Simulation summary

We ran ωB97X-D3(BJ) on the bimolecular gas-phase exchange MoH2(O)Cl2 + AlH3 → MoH3(O)Cl + AlH2Cl and found that its ΔS of reaction at 1 bar and 298 K is 15.1 J/(mol K) and its change in zero-point energy on reaction is 4.6 kJ/mol.

When the gas-phase abstraction Ru(CH2CHCHCH2)(PhEt) + NH2 → Ru(cyclo[C(CHCH3)CHCHCHCHCH])(CH2CHCHCH2) + NH3 (PhEt: ethylbenzene) is calculated with ωB97X-D3(BJ), the ΔS of reaction at 1 bar and 298 K is 3.9 J/(mol K) and the change in zero-point energy on reaction is 3.0 kJ/mol.

When the gas-phase reaction MoO2(acac)2 + cyclo[NHSiH2NHSiH2] → MoO(cyclo[NSiH2NHSiH2])(acac)2(OH) (second reactant: a molecular model of a silazane ring of two Si; surface modeled: silicon nitride; acac: acetylacetonate) is calculated with ωB97X-D3(BJ) (ωB97X-V for some structures) (remark: a structure keeps a stray imaginary mode), the ΔS of reaction at 1 bar and 298 K is -177.1 J/(mol K) and the change in zero-point energy on reaction is -0.9 kJ/mol.

When the gas-phase addition MoO2(acac)2 + HI → MoO(acac)2(OH)I (acac: acetylacetonate) is calculated with ωB97X-D3(BJ), the ΔS of reaction at 1 bar and 298 K is -154.1 J/(mol K) and the change in zero-point energy on reaction is 16.3 kJ/mol.

When the gas-phase ligand exchange Ni(CH2CHCH2)Cp + SiH2I2 → NiCpI + SiH2ICH2CHCH2 is calculated with ωB97X-D3(BJ), the ΔS of reaction at 1 bar and 298 K is 31.3 J/(mol K) and the change in zero-point energy on reaction is -1.7 kJ/mol.

When the gas-phase reaction ReCl5 + HI → ReCl4I + HCl is calculated with ωB97X-D3(BJ), the ΔS of reaction at 1 bar and 298 K is 6.2 J/(mol K) and the change in zero-point energy on reaction is 1.7 kJ/mol.

When the vapor-phase protolysis SiI2(CH3)(N(CH3)2) + HI -> SiI3N(CH3)2 + CH4 is calculated with ωB97X-D3(BJ), the ΔS of reaction at 1 bar and 298 K is -13.9 J/(mol K) and the change in zero-point energy on reaction is 8.1 kJ/mol.

When the gas-phase oxidative addition of HI to Mo(C6H6)(CO)2 to form MoH(C6H6)I(CO)2 is calculated with ωB97X-D3(BJ) (remark: the path may end in a higher isomer of the product), the ΔS of reaction at 1 bar and 298 K is -146.8 J/(mol K) and the change in zero-point energy on reaction is 11.3 kJ/mol.